{"formula": "Cu8Ge", "sg": "I4/mmm, #139", "case": "(100)-oriented surface, film thickness 11.4 Å", "xc": "vdW-DF3-opt1", "remark": "doubtful", "density of states within about 0.2 eV of the Fermi energy [states/eV per atom]": 0.295}
{"formula": "Cu3Ti5", "sg": "P4/mmm, #123", "case": "neutral Cu-site vacancy (V_Cu) (site 1 of 2), Cu-rich limit, 32-atom supercell", "xc": "PBEsol", "energy of formation [eV]": 1.5}
{"formula": "InAuSb", "sg": "F-43m, #216", "case": "(110)-oriented surface, film thickness 11.8 Å", "xc": "r2SCAN", "average distance from each atom to its closest neighbor [angstrom]": 2.839, "extent of the slab's atomic coordinates along the surface normal [angstrom]": 9.885, "minimum interatomic distance [angstrom]": 2.741}
{"formula": "OsK2RbO4", "sg": "I-4m2, #119", "case": "(100)-oriented surface, film thickness 15.8 Å", "xc": "PBEsol", "net spin moment [μB per atom]": 0.1}
{"formula": "BiNa2Cs", "sg": "Fm-3m, #225", "case": "(110)-oriented surface, film thickness 11.5 Å", "xc": "LDA", "ionization energy [eV]": 2.7}
{"formula": "RuMgAs", "sg": "P4/nmm, #129", "case": "Co atom occupying a Ru lattice site (Co_Ru), 1 out of 8", "xc": "r2SCAN", "density of states within about 0.4 eV of the Fermi energy [states/eV per atom]": 0.478}
{"formula": "CoYSi", "sg": "P4/nmm, #129", "case": "(100)-oriented surface, film thickness 3.9 Å", "xc": "r2SCAN", "density of states within about 0.2 eV of the Fermi energy [states/eV per atom]": 0.739}
{"formula": "palladium sulfide", "sg": "P4_2/mmc, #131", "case": "(101)-oriented surface, film thickness 15.1 Å", "xc": "PBEsol", "surface energy [J/m2]": 0.7}